Computed values

Crystal & Symmetry & Case & Functional & Remark & Result \\
\hline
Sc2InS & R3m & - & DFT (PBEsol) & - & calculated band gap 0.00 eV \\
Au₂Pd₂AgNi & P3m1, #156 & - & DFT-LDA & - & density of states within about 0.2 eV of the Fermi level 1.069 states/eV per atom; largest spin moment on one atom 0.230 μB \\
AlAgMg₂ & P6₃/mmc, #194 & lattice parameters set to Mg₂CuAl values & DFT (PBEsol) & - & density of states within about 0.2 eV of the Fermi level 0.282 states/eV per atom \\
Ni₂Nb & Immm, #71 & - & SOGGA & - & transverse speed of sound in a polycrystal 2.774 km/s; elastic Debye temperature 400.4 K \\
Ag₈SF₆ & R3̄, #148 & - & PBEsol+D3(BJ) & doubtful: the gap is so narrow that the bands may be crossed or inverted & calculated band gap 0.04 eV \\
Fe₂RuTi & P4/mmm, #123 & - & DFT (PBEsol) & not the ground state & calculated band gap 0.00 eV \\
Rh₃IrMo₈Nb₄ & Cm, #8 & - & hybrid DFT (HSE06) & - & volume 15.6 Å³ per atom \\
GaPdCa & P2₁/c, #14 & biaxially strained by +3% in the (100) plane & hybrid DFT (HSE06) & - & calculated band gap 0.00 eV \\
NiRhF6 & R-3 & - & OFR2 & - & net magnetic moment 0.37 μB per atom \\
TiRuBr6 & P-31m & - & rev-vdW-DF2 & - & volume 27.1 Å³ per atom \\
B2 RuGa & Pm-3m & +1.5% biaxial strain in the (001) plane, other dimensions held & optB88-vdW & without LO-TO splitting & highest zone-center phonon frequency 196 cm⁻¹ \\
Al₄Ru₆SiGe & C2/m, #12 & -1% axial strain in the [100] direction & DFT (r2SCAN) & - & volume 13.0 Å³ per atom \\
Bi₂LaLi₂Na & P3̄m1, #164 & - & GW (G0W0@HSE06) & - & calculated band gap 0.46 eV \\
GaZnHf₄N₂ & P6̄m2, #187 & +1% axial strain in the [112̄0] direction & DFT (r2SCAN) & - & mean transverse strain -0.255 % \\
ZnCdSeTe & Pmm2, #25 & - & Stillinger-Weber (force field) & - & shear modulus (Hill average) 25.78 GPa; Young's modulus (Hill average) 66.98 GPa; Poisson's ratio (Hill average) 0.299; longitudinal speed of sound in a polycrystal 3.972 km/s; transverse speed of sound in a polycrystal 2.127 km/s; elastic Debye temperature 232.9 K \\
Mg3Pt2Cd2 & R-3m & - & DFT (r2SCAN) & - & elastic constant C33 117.9 GPa; elastic constant C44 20.36 GPa; Poisson's ratio (Hill average) 0.395; longitudinal speed of sound in a polycrystal 3.689 km/s; transverse speed of sound in a polycrystal 1.537 km/s; elastic Debye temperature 193.9 K \\